DFT results

* low-density a-InGaZnO4 model with ρ = 4.75 g·cm⁻³, Zn atom (bonded to 4 O; 2.26 Å from the defect) at an O vacancy (charge +2; the missing O was bonded to 2 In and 2 Zn; nearest metals Zn at 1.9 Å, Zn at 2.3 Å, In at 2.3 Å, In at 3.0 Å and Zn at 3.3 Å): LAK on r2SCAN geometries (remark: such values missed their lab check; a learned potential made the glass; the structure isn't a minimum in HSE06; includes a lasting rearrangement of the glass) quadrupole coupling C_Q of ⁶⁷Zn 38.2 MHz